Calculated properties

phonons alone in r²SCAN, at 300 K predicts that Nb2AlC MAX phase (P63/mmc) has a conduction-electron mean free path at room temperature calculated with r2SCAN plus any correction for spin-orbit interaction of 8.8 nm and a phonon-limited electrical resistivity at room temperature (r2SCAN, including any spin-orbit correction) of 16.22 μΩ-cm.

phonons alone in r²SCAN, at 300 K predicts that monoclinic Ni3Ge4 (C2/m) has a conduction-electron mean free path at room temperature calculated with r2SCAN plus any correction for spin-orbit interaction of 6.3 nm and a phonon-limited electrical resistivity at room temperature (r2SCAN, including any spin-orbit correction) of 22.86 μΩ-cm.